DFT results

According to DFT (r2SCAN), hcp Ru(0001) roughened by 0.5 monolayer of its own atoms on random lattice sites and then with 7.9 O atoms per nm², deposited at random and annealed (mean of 2 samples, 101 Å² surface cell) has a mean Ru-O bond length between added atoms and substrate of 1.97 angstrom.